r²SCAN+rVV10 predicts that a reorganized amorphous SiO2 surface with F after removal of 2.8 O/nm² and addition of 2 F in place of each (surface area of 1.45 nm² per cell) (remark: from a provisional projection; one patch of a glass that a learned potential made) has an average Si-O back-bond ICOHP before surface modification (bonds that stay intact, surface Si that receives 1 added F) of -9.01 eV and a mean ICOHP of remaining silicon–oxygen back bonds after the modification at surface Si attached to 1 added F of -9.16 eV.

r²SCAN gives a substrate-free layer, 2.98 nm thick, parallel to the (001) plane of TiSi2 in Fddd, No. 70 (a < b < c, 14 atomic layers thick) (remark: not checked against measurements) an E − E_bulk per atom at 0 K of 0.117 eV/atom and an effective surface energy γ_eff at 0 K (excess energy per nominal area) of 2.01 J m-2.

optB88-vdW//rev-vdW-DF2 gives WOF2 surface species on an WSi2(112) slab (tetragonal, Si-terminated) (remark: the same calculation in rev-vdW-DF2 missed its lab check on binding energies; some starts fell apart, so it may be short-lived) a harmonic Gibbs free energy of adsorption at 10 Pa and 200 °C of -1.97 eV, a harmonic Gibbs free energy of adsorption at 10 Pa and 300 °C of -1.68 eV and a harmonic Gibbs free energy of adsorption at 10 Pa and 400 °C of -1.40 eV.

HSE06 on r²SCAN geometries predicts that an O atom (bonded to 1 In, 1 Ga and 2 Zn; 2.44 Å from the defect) at an O vacancy holding two H (charge 0; as two H on metals; the missing O was bonded to 2 In, 1 Ga and 1 Zn; nearest metals Ga at 1.7 Å, Zn at 2.1 Å, In at 2.5 Å, In at 2.8 Å and Ga at 2.9 Å) in low-density amorphous InGaZnO4 (5.53 g/cm³) (remark: such values missed their lab check; a learned potential made the glass) has a C_Q(¹⁷O) of -3.27 MHz.

r²SCAN predicts that an In atom (bonded to 6 O; 3.92 Å from the defect) at an O vacancy holding one H (charge -1; as H on metal; the missing O was bonded to 2 In and 2 Zn; nearest metals Ga at 1.6 Å, In at 1.6 Å, Zn at 2.1 Å, Ga at 3.2 Å and Zn at 3.4 Å) in amorphous mixed oxide of indium, gallium and zinc in the atomic proportions 3:1:1 (remark: not checked against measurements; a learned potential made the glass; it may ionize in a larger cell; metals trap two of the electrons, and in HSE06 such forms are almost never as stable as charge +1; without the cell's charged background, about 0.2 eV higher per unit of positive charge; with the core hole its sign may differ) has an initial-state chemical shift of the In 1s binding energy from its mean in the defect-free film of -0.39 eV and an In 1s BE shift (initial state only, same atom, defective minus pristine) of 0.03 eV.

PBE0-D3(BJ)//ωB97X-D3(BJ) predicts that the gas-phase ion-pair formation e⁻ + SiF2(OEt) → SiF(OEt)⁺ + F⁻ + e⁻ (remark: not checked against measurements) has a 0 K thermochemical limit for the reaction of 10.47 eV.

r²SCAN+rVV10 on rescaled rev-vdW-DF2 geometries predicts that Ta in place of one Ti atom 4.2 Å below the Al-terminated γ-TiAl(110) surface (indices of the four-atom cell) (remark: the same calculation in rev-vdW-DF2 missed its lab check on pure metals; the slab may have a lower magnetic state) has a Ta_Ti defect formation energy with chemical potentials from solid Ta and solid Ti of 0.27 eV.

ωB97M-V//ωB97X-D3(BJ) gives gaseous CdI⁺ (cation of: cadmium monoiodide) a ground state multiplicity M of 1.